A neutral As vacancy (site 3 of 3) in In4Ga2As3Sb3 (Pm) (24-atom cell) was studied in DFT (LDA), where its mean density of states in a window of roughly ±0.4 eV centred on E$_F$ equals 0.183 states/eV per atom.

The (100) surface of YBa$_2$O$_3$F (P4/nmm) (10.8-Å-thick slab) was studied in BLYP (remark: doubtful), where its calculated band gap equals 3.0 eV.

The (110) surface of NiNb (P4/mmm) (3.8-Å-thick slab) was studied in DFT-HSE06, where its electron work function equals 3.9 eV.

Within PET-MAD-S 1.6 (machine-learned potential), a neutral magnesium vacancy defect in RhMg$_2$Si (P6$_3$/mmc) (pure-element reservoirs, 32-atom supercell) is found to have a ΔE$_f$ of 0.4 eV.